Computed values

Li2Si2O5 (P1) | r2SCAN | magnetic moment per atom: 0.00 μB per atom
Hf2CoH5 (I4cm) | r2SCAN | magnetic moment per atom: 0.14 μB per atom
orthorhombic Cu2ZnGeS4 | r2SCAN | magnetic moment per atom: 0.00 μB per atom
ordered W0.25Mo0.75Si2 (C222) | r2SCAN | magnetic moment per atom: 0.00 μB per atom
HgAl2O4 (C2/m) | r2SCAN | magnetic moment per atom: 0.00 μB per atom
Mn3CoAs2 (P4/nmm) | r2SCAN | magnetic moment per atom: 0.69 μB per atom
Ca3MnS4 (Cmmm) | r2SCAN | magnetic moment per atom: 0.00 μB per atom
CaGa2P2 (P63/mmc) | r2SCAN | magnetic moment per atom: 0.00 μB per atom